Simulation summary

HSE06 hybrid DFT run on CsHgF in P4/nmm (remark: doubtful: it relaxed to a cell whose proportions differ from the given one's by over 8%) finished: E_form = -1.8 eV per atom
SevenNet-0 (machine-learned potential) run on Sc6Al2NO in Fm-3m finished: shear modulus (VRH average) = 49.42 GPa, Hill-averaged Young's modulus = 125.2 GPa, elastic stiffness c11 = 173.1 GPa, elastic stiffness c12 = 47.65 GPa, elastic stiffness c44 = 42.13 GPa, VRH Poisson's ratio = 0.267
GGA-PBEsol run on Au2Bi2InSb in #115 finished: density of states within about 0.4 eV of the Fermi energy = 0.428 states/eV per atom, highest Gamma-point phonon wavenumber of the calculated cell = 121.2 1/cm
HSE06 hybrid DFT run on SnHfO3 in Pm-3m finished: average electron effective mass = 0.26 m_0
PET-MAD-S 1.6 (machine-learned potential) run on CdSb2Sr2 in #36, +1% strain along the [001] axis, no transverse cell relaxation finished: E_strained − E_unstrained = 0.335 meV/atom, uniaxial tensile stress (negative in compression) = 0.323 GPa
rVV10 run on HfS2Te2Zr in #8, +2% equibiaxial strain in (100) finished: cell volume per atom = 28 Å3/atom
DD-RSH-CAM run on O2Sr in #15, external pressure of 7.5 GPa finished: calculated Eg (direct) = 6.567 eV
DFT-LDA run on CaTiCu2 in P4/mmm finished: E_form = 0.0 eV per atom